compound & system & method & remark & result \\
\hline
the reaction Mo(CO)3* → Mo(CO)2* + CO* on Mo(110) & - & r2SCAN+rVV10//rev-vdW-DF2 & the same calculation in rev-vdW-DF2 missed its lab check & activation barrier from the adsorbed reactant 0.45 eV \\
tmm ligand loss from Ru(tmm)(CO)* to give Ru(CO)* and tmm* on Ru(10$\bar{1}$5) & tmm: trimethylenemethane & r2SCAN+rVV10//rev-vdW-DF2 & the same calculation in rev-vdW-DF2 missed its lab check & activation barrier from the adsorbed reactant 0.82 eV \\
the reaction RhCp(CO)2* → RhCp(CO)* + CO* on Rh(111) precovered with 5.7 NH per nm² & 1.57 nm² cell & RPBE//rev-vdW-DF2 & - & activation barrier from the adsorbed reactant 0.28 eV; energy of the transition state relative to the gas-phase reactant -0.19 eV; energy of the transition state less that on the clean surface, both relative to the gas 1.19 eV \\